DFT results

Q: What does HSE06 + spin-orbit coupling give for the phosphorus dopant replacing silicon at site 8 of atomic plane 5 (coordinated by 4 Si) at the interface between silicon and amorphous Ti0.50Si0.50, wide sample 1?
A: The segregation energy E_seg from the bulk is -0.3 eV and the electron Schottky barrier shift ΔφBn is -0.445 eV.

Task: estimate the HSE06 + spin-orbit coupling result for sample 22 of the contact of amorphous Ti0.50(Si,Ge)0.50 on Si0.5Ge0.5 with Ge replaced by P at plane 4, site 3 (2 Ge and 2 Si neighbours).
Answer: segregation energy E_seg from the bulk -0.37 eV and electron Schottky barrier shift ΔφBn -0.660 eV

Q: What does HSE06 (our DFT code, unrelaxed) give for sample 7 of the contact of amorphous Ti0.50Si0.50 on silicon with Si replaced by B at plane 3, site 3 (4 Si neighbours)?
A: The segregation energy E_seg from the bulk is -0.58 eV and the electron Schottky barrier shift ΔφBn is 0.540 eV.

Q: What does r2SCAN (VASP, relaxed) give for the boron dopant occupying germanium site 3, surrounded by 4 Ti and 3 Si, in the film of an a-Ti0.50(Si,Ge)0.50-on-Si0.5Ge0.5 contact (wide sample 3)?
A: The segregation energy E_seg from the bulk is -0.94 eV, the electron Schottky barrier shift ΔφBn is -0.041 eV and the volume expansion caused by the dopant is -16.8 Å3.

Task: estimate the HSE06 + spin-orbit coupling result for sample 4 of the contact of amorphous Ti0.33Si0.67 on silicon with Si replaced by Al at plane 2, site 2 (4 Si neighbours).
Answer: segregation energy E_seg from the bulk -0.69 eV and electron Schottky barrier shift ΔφBn 0.425 eV

Task: estimate the r2SCAN (VASP, relaxed) result for substitutional Sb on Ge site 6 of plane 4, with 2 Ge and 2 Si nearest neighbors, in wide sample 6 of an amorphous Ti0.50(Si,Ge)0.50 contact to Si0.5Ge0.5.
Answer: segregation energy E_seg from the bulk -0.69 eV, electron Schottky barrier shift ΔφBn -0.441 eV and volume expansion caused by the dopant 7.79 Å3